DFT results

Formula  System  Theory  Remark  ΔE_bulk of the parent crystal at the same strain vs. the strain-free m-phase (P21/c) [meV per cation]
vacuum-separated ZrO2 (011) slab containing 8 cation planes and constructed from the non-centrosymmetric orthorhombic structure (space group Pca2_1)  polar axis c, at +3% biaxial strain, bare, faces named by its polarization as cut  HSE06 on r²SCAN+rVV10 geometries  not checked against measurements  125.5
vacuum-separated Hf0.5Zr0.5O2 (011) slab containing 8 cation planes and constructed from the non-centrosymmetric orthorhombic structure (space group Pca2_1)  polar axis c, Hf and Zr in alternate planes, at +1.5% biaxial strain, bare, faces named by its polarization as cut  HSE06 on r²SCAN+rVV10 geometries  not checked against measurements  83.2
free-standing HfO2(111) (rhombohedral R3 parent phase, thickness of 5 cation layers)  indexed on a 5.1 × 5.1 × 5.1 Å cell, at +1.5% biaxial strain, bare, faces named by its polarization as cut  LDA on r²SCAN+rVV10 geometries  not checked against measurements  218.4